Simulation summary

## GaN(0001) with 75% of the surface Ga atoms terminated by OH and 25% by H$_{2}$O, after replacement of 2.9 OH/nm² with Br, reaction OH(surface) + 1/2 Br2(g) → Br(surface) + 1/2 O2(g) + 1/2 H2(g), 1.05 nm² surface cell
RPBE//r²SCAN+rVV10 results
remark: not checked against measurements; a rebuilt layer, which a real surface needn't reach; the polar slab has an unscreened field; the starting surface has a lower form
average reaction energy from zero to this coverage: 1.25 eV

## I/Cu(110) with 11.2 I atoms nm⁻² adsorbed on the originally clean surface, reaction HI(g) → I(surface) + 1/2 H2(g), 0.72 nm² surface cell
RPBE//r²SCAN+rVV10 results
remark: r2SCAN+rVV10 missed its lab check; a rebuilt layer, which a real surface needn't reach
average reaction energy from zero to this coverage: -0.71 eV

## rearranged form of amorphous Si3N4 with NH2 and NH, after replacing 2.6 NH2 per nm² by Br, reaction NH2(surface) + 1/2 Br2(g) → Br(surface) + 1/2 N2(g) + H2(g), 1.16 nm² cell
r²SCAN+rVV10 results
remark: not checked against measurements; its edge-sharing tetrahedra may be unusually reactive; one patch of a glass that a learned potential made
average reaction energy from zero to this coverage: 0.11 eV

## a-Al$_{2}$O$_{3}$ with surface OH (rearranged structure) after OH → F exchange at 3.6 sites/nm², reaction OH(surface) + HF(g) → F(surface) + H2O(g), 1.11 nm² surface cell
RPBE//r²SCAN+rVV10 results
remark: not checked against measurements; a rebuilt layer, which a real surface needn't reach; one patch of a glass that a learned potential made
average reaction energy from zero to this coverage: -0.44 eV
mean ΔE$_{rxn}$ from 1.8 nm⁻² up to this coverage: -0.31 eV

## F/Ru(0001) with 11.9 F atoms nm⁻² adsorbed on the originally clean surface, reaction 1/2 F2(g) → F(surface), 0.76 nm² surface cell
rev-vdW-DF2//r²SCAN+rVV10 results
remark: r2SCAN+rVV10 missed its lab check
average reaction energy from zero to this coverage: -2.92 eV
mean ΔE$_{rxn}$ from 7.9 nm⁻² up to this coverage: -2.70 eV

## hydroxylated rutile SnO2(110), with 4.7 terminal OH and 4.7 bridging OH per nm², after replacing 2.3 OH per nm² by Cl, reaction OH(surface) + 1/2 Cl2(g) → Cl(surface) + 1/2 O2(g) + 1/2 H2(g), 1.29 nm² surface cell
RPBE//r²SCAN+rVV10 results
remark: not checked against measurements; sensitive to the slab's thickness
average reaction energy from zero to this coverage: 1.19 eV

## S/NiAl(110) with 13.0 S atoms nm⁻² adsorbed on the originally clean surface, reaction 1/2 S2(g) → S(surface), 0.92 nm² surface cell
RPBE//r²SCAN+rVV10 results
remark: r2SCAN+rVV10 missed its lab check; a rebuilt layer, which a real surface needn't reach
average reaction energy from zero to this coverage: -1.42 eV
mean ΔE$_{rxn}$ from 8.7 nm⁻² up to this coverage: -1.04 eV

## hydroxylated m-HfO$_{2}$($\bar{1}$11) (2.3 terminal and 2.3 bridging OH nm⁻²) after exchange of 3.1 OH nm⁻² for Cl, reaction OH(surface) + 1/2 Cl2(g) → Cl(surface) + 1/2 O2(g) + 1/2 H2(g), 1.31 nm² surface cell
rev-vdW-DF2//r²SCAN+rVV10 results
remark: not checked against measurements
average reaction energy from zero to this coverage: 1.21 eV

## Si$_{0.5}$Ge$_{0.5}$(100)(2×1) with one H per dimer atom, after H-to-I exchange of 0.8 H/nm², reaction H(surface) + HI(g) → I(surface) + H2(g), 1.23 nm² surface cell
RPBE//r²SCAN+rVV10 results
remark: r2SCAN+rVV10 missed its lab check on metals; one random arrangement of the alloy
average reaction energy from zero to this coverage: -0.77 eV

## monolayer MoS2, after replacing 5.7 S per nm² by Cl, reaction S(surface) + 1/2 Cl2(g) → Cl(surface) + 1/2 S2(g), 1.40 nm² cell
HSE06//r²SCAN+rVV10 results
remark: not checked against measurements; a rebuilt layer, which a real surface needn't reach
average reaction energy from zero to this coverage: 1.51 eV

## Si(100)-(2×1), with one OH and one H on each dimer, and every OH on the same side of the row, after replacing 1.7 OH per nm² by Cl, reaction OH(surface) + HCl(g) → Cl(surface) + H2O(g), 1.18 nm² cell
rev-vdW-DF2//r²SCAN+rVV10 results
remark: r2SCAN+rVV10 missed its lab check on metals
average reaction energy from zero to this coverage: -0.23 eV
mean ΔE$_{rxn}$ from 0.8 nm⁻² up to this coverage: -0.24 eV

## Cl/Al(100) with 0.8 Cl atoms nm⁻² adsorbed on the originally clean surface, reaction 1/2 Cl2(g) → Cl(surface), 1.27 nm² surface cell
r²SCAN+rVV10 results
remark: this method missed its lab check
average reaction energy from zero to this coverage: -2.21 eV

## amorphous InGaZnO$_{4}$ with OH (rearranged, 0.9 HF adsorbed per nm²), reaction HF(g) → HF(surface, split or whole), 1.16 nm² surface cell
RPBE//r²SCAN+rVV10 results
remark: not checked against measurements; one patch of a glass that a learned potential made
average reaction energy from zero to this coverage: -0.77 eV

## Cl-substituted α-quartz SiO$_{2}$(0001) (3.5 O nm⁻² removed from the clean siloxane surface, 2 Cl added per O removed), reaction O(surface) + Cl2(g) → 2 Cl(surface) + 1/2 O2(g), 1.44 nm² surface cell
RPBE//r²SCAN+rVV10 results
remark: not checked against measurements; a rebuilt layer, which a real surface needn't reach
average reaction energy from zero to this coverage: 0.64 eV

## AlN(10-10), with one OH on each top Al and one H on each top N, after replacing 2.2 OH per nm² by F, reaction OH(surface) + 1/2 F2(g) → F(surface) + 1/2 O2(g) + 1/2 H2(g), 0.93 nm² cell
HSE06//r²SCAN+rVV10 results
remark: not checked against measurements; the starting surface has a lower form
average reaction energy from zero to this coverage: -0.77 eV

## initially clean diamond(100)-(2×1) with symmetric dimers after adsorption of 23.7 F atoms per nm², reaction HF(g) → F(surface) + 1/2 H2(g), 1.01 nm² surface cell
rev-vdW-DF2//r²SCAN+rVV10 results
remark: r2SCAN+rVV10 missed its lab check on metals; a rebuilt layer, which a real surface needn't reach; r2SCAN+rVV10's magnetism here may be an artefact
average reaction energy from zero to this coverage: -0.21 eV

## rearranged hydroxylated hexagonal La$_{2}$O$_{3}$(0001) surface with OH groups, after substitution of F for 5.0 OH per nm², reaction OH(surface) + HF(g) → F(surface) + H2O(g), 1.20 nm² surface cell
RPBE//r²SCAN+rVV10 results
remark: not checked against measurements
average reaction energy from zero to this coverage: -0.90 eV
mean ΔE$_{rxn}$ from 2.5 nm⁻² up to this coverage: -0.86 eV

## initially bare wurtzite ZnO(10$\bar{1}$0) slab with 1.5 adsorbed HCl per nm², reaction HCl(g) → HCl(surface, split or whole), 1.34 nm² surface cell
rev-vdW-DF2//r²SCAN+rVV10 results
remark: not checked against measurements
average reaction energy from zero to this coverage: -2.12 eV
mean ΔE$_{rxn}$ from 0.7 nm⁻² up to this coverage: -2.27 eV

## (2×1) O/Mo(110) surface (1/2 ML O in 3-fold hollows) with an additional 3.6 adsorbed Cl per nm², reaction Cl(g) → Cl(surface), 1.12 nm² surface cell
RPBE//r²SCAN+rVV10 results
remark: r2SCAN+rVV10 missed its lab check; a rebuilt layer, which a real surface needn't reach
average reaction energy from zero to this coverage: -3.19 eV

## initially bare monoclinic ZrO2(-111), after replacing 3.0 O per nm² by 2 Br each, reaction O(surface) + Br2(g) → 2 Br(surface) + 1/2 O2(g), 1.33 nm² cell
r²SCAN+rVV10 results
remark: not checked against measurements
average reaction energy from zero to this coverage: -0.48 eV

## hydroxylated bixbyite Y$_{2}$O$_{3}$(111) (3.1 bridging OH/nm²) after adsorption of 3.1 HF/nm², reaction HF(g) → HF(surface, split or whole), 1.94 nm² surface cell
rev-vdW-DF2//r²SCAN+rVV10 results
remark: not checked against measurements; a rebuilt layer, which a real surface needn't reach
average reaction energy from zero to this coverage: -2.10 eV
mean ΔE$_{rxn}$ from 2.1 nm⁻² up to this coverage: -1.97 eV

## F-covered Ge(100) at 4.7 F atoms/nm², starting from the clean p(2×2) buckled-dimer surface, reaction HF(g) → F(surface) + 1/2 H2(g), 1.28 nm² surface cell
rev-vdW-DF2//r²SCAN+rVV10 results
remark: r2SCAN+rVV10 missed its lab check on metals
average reaction energy from zero to this coverage: -0.77 eV

## I/Ir(111) with 5.2 I atoms nm⁻² adsorbed on the originally clean surface, reaction 1/2 I2(g) → I(surface), 0.76 nm² surface cell
rev-vdW-DF2//r²SCAN+rVV10 results
remark: r2SCAN+rVV10 missed its lab check
average reaction energy from zero to this coverage: -1.84 eV
mean ΔE$_{rxn}$ from 3.9 nm⁻² up to this coverage: -1.72 eV

## H/Ni(100) with 1.0 H atoms nm⁻² adsorbed on the originally clean surface, reaction H(g) → H(surface), 0.96 nm² surface cell
rev-vdW-DF2//r²SCAN+rVV10 results
remark: r2SCAN+rVV10 missed its lab check
average reaction energy from zero to this coverage: -2.92 eV